Calculated properties

Rb3Au7 (Cmmm) by the Boltzmann equation for a metal (on r²SCAN's electron-phonon coupling, with PBEsol's spin-orbit correction) => electron mean free path λ at room temperature (r2SCAN, with any SOC correction) 10.0 nm, phonon-limited electrical resistivity at room temperature (r2SCAN, including any spin-orbit correction) 40.76 uOhm cm, r2SCAN resistivity of a square wire of width 8 nm at room temperature, including any spin-orbit correction 38.3 uOhm cm, τ$_{Drude}$ (300 K, r2SCAN, SOC-corrected where applicable) 12.2 fs, electrical resistivity anisotropy ratio (max/min) 4.04, lowest principal resistivity ρ$_{min}$ at room temperature (phonon scattering only) 21.94 uOhm cm
orthorhombic CaNiGa$_{2}$ (Cmcm, No. 63) by phonons alone in r²SCAN, at 300 K => electron mean free path λ at room temperature (r2SCAN, with any SOC correction) 7.6 nm, phonon-limited electrical resistivity at room temperature (r2SCAN, including any spin-orbit correction) 17.67 uOhm cm
CaC (C2/m) by phonons alone in r²SCAN, at 300 K => electron mean free path λ at room temperature (r2SCAN, with any SOC correction) 7.4 nm, phonon-limited electrical resistivity at room temperature (r2SCAN, including any spin-orbit correction) 30.10 uOhm cm
rhombohedral Zr$_{5}$Al$_{2}$C$_{3}$ (R-3m, No. 166) by phonons alone in r²SCAN, at 300 K => electron mean free path λ at room temperature (r2SCAN, with any SOC correction) 7.9 nm, phonon-limited electrical resistivity at room temperature (r2SCAN, including any spin-orbit correction) 29.87 uOhm cm
ZrTi3N4 (Cmmm) by phonons alone in r²SCAN, at 300 K => electron mean free path λ at room temperature (r2SCAN, with any SOC correction) 3.3 nm, phonon-limited electrical resistivity at room temperature (r2SCAN, including any spin-orbit correction) 21.43 uOhm cm
rhombohedral V$_{3}$Mo$_{3}$Si$_{2}$ (R32, No. 155) by phonons alone in r²SCAN, at 300 K => electron mean free path λ at room temperature (r2SCAN, with any SOC correction) 5.0 nm, phonon-limited electrical resistivity at room temperature (r2SCAN, including any spin-orbit correction) 39.86 uOhm cm
rhombohedral Zr$_{2}$CN (R-3m, No. 166) by phonons alone in r²SCAN, at 300 K => electron mean free path λ at room temperature (r2SCAN, with any SOC correction) 8.7 nm, phonon-limited electrical resistivity at room temperature (r2SCAN, including any spin-orbit correction) 12.76 uOhm cm
rhombohedral Sr$_{2}$IrCu (R3m, No. 160) by the Boltzmann equation for a metal (on r²SCAN's electron-phonon coupling, with PBEsol's spin-orbit correction) => electron mean free path λ at room temperature (r2SCAN, with any SOC correction) 33.9 nm, electron-phonon resistivity ρ$_{e}$-ph at room temperature 26.23 uOhm cm, r2SCAN resistivity of a square wire of width 8 nm at room temperature, including any spin-orbit correction 60.6 uOhm cm, τ$_{Drude}$ (300 K, r2SCAN, SOC-corrected where applicable) 40.1 fs, resistivity anisotropy ρ$_{max}$/ρ$_{min}$ (r2SCAN, with any spin-orbit correction) 1.88, electrical resistivity due to phonon scattering at room temperature in the direction of highest conductivity (r²SCAN plus any spin-orbit coupling correction) 18.05 uOhm cm
cubic MgIn$_{5}$S$_{8}$ (F-43m, No. 216) by phonons alone in r²SCAN, at 300 K => electron mean free path λ at room temperature (r2SCAN, with any SOC correction) 4.2 nm, electron-phonon resistivity ρ$_{e}$-ph at room temperature 97.12 uOhm cm
hexagonal InZr$_{3}$N$_{2}$ (P6$_{3}$/mmc, No. 194) by phonons alone in r²SCAN, at 300 K => electron mean free path λ at room temperature (r2SCAN, with any SOC correction) 2.9 nm, phonon-limited electrical resistivity at room temperature (r2SCAN, including any spin-orbit correction) 89.78 uOhm cm
orthorhombic Zr$_{3}$SiN (Cmcm, No. 63) by phonons alone in r²SCAN, at 300 K => electron mean free path λ at room temperature (r2SCAN, with any SOC correction) 6.1 nm, electron-phonon resistivity ρ$_{e}$-ph at room temperature 32.08 uOhm cm
Heusler ScPd2In (Fm-3m) by phonons alone in r²SCAN, at 300 K => electron mean free path λ at room temperature (r2SCAN, with any SOC correction) 6.6 nm, electron-phonon resistivity ρ$_{e}$-ph at room temperature 16.74 uOhm cm
tetragonal Na$_{4}$Cd$_{3}$In (P-4m2, No. 115) by phonons alone in r²SCAN, at 300 K => electron mean free path λ at room temperature (r2SCAN, with any SOC correction) 8.8 nm, electron-phonon resistivity ρ$_{e}$-ph at room temperature 20.41 uOhm cm
cubic SrBi$_{3}$ (Pm-3m, No. 221) by the Boltzmann equation for a metal (on r²SCAN's electron-phonon coupling, with PBEsol's spin-orbit correction) => electron mean free path λ at room temperature (r2SCAN, with any SOC correction) 2.0 nm, phonon-limited electrical resistivity at room temperature (r2SCAN, including any spin-orbit correction) 91.26 uOhm cm, r2SCAN resistivity of a square wire of width 8 nm at room temperature, including any spin-orbit correction 102.6 uOhm cm, τ$_{Drude}$ (300 K, r2SCAN, SOC-corrected where applicable) 2.0 fs, resistivity anisotropy ρ$_{max}$/ρ$_{min}$ (r2SCAN, with any spin-orbit correction) 1.00, electrical resistivity due to phonon scattering at room temperature in the direction of highest conductivity (r²SCAN plus any spin-orbit coupling correction) 91.26 uOhm cm
Ni3Sb (Pmmn) by the Boltzmann equation for a metal (on r²SCAN's electron-phonon coupling, with PBEsol's spin-orbit correction) => electron mean free path λ at room temperature (r2SCAN, with any SOC correction) 7.8 nm, electron-phonon resistivity ρ$_{e}$-ph at room temperature 11.86 uOhm cm, r2SCAN resistivity of a square wire of width 8 nm at room temperature, including any spin-orbit correction 16.2 uOhm cm, τ$_{Drude}$ (300 K, r2SCAN, SOC-corrected where applicable) 16.7 fs, resistivity anisotropy ρ$_{max}$/ρ$_{min}$ (r2SCAN, with any spin-orbit correction) 1.76, electrical resistivity due to phonon scattering at room temperature in the direction of highest conductivity (r²SCAN plus any spin-orbit coupling correction) 9.18 uOhm cm
Sc2SiTe (R-3m) by the Boltzmann equation for a metal (on r²SCAN's electron-phonon coupling, with PBEsol's spin-orbit correction) => electron mean free path λ at room temperature (r2SCAN, with any SOC correction) 24.7 nm, phonon-limited electrical resistivity at room temperature (r2SCAN, including any spin-orbit correction) 21.58 uOhm cm, r2SCAN resistivity of a square wire of width 8 nm at room temperature, including any spin-orbit correction 78.9 uOhm cm, electron mean free time in the Drude model at room temperature 41.6 fs, resistivity anisotropy ρ$_{max}$/ρ$_{min}$ (r2SCAN, with any spin-orbit correction) 1.16, electrical resistivity due to phonon scattering at room temperature in the direction of highest conductivity (r²SCAN plus any spin-orbit coupling correction) 20.60 uOhm cm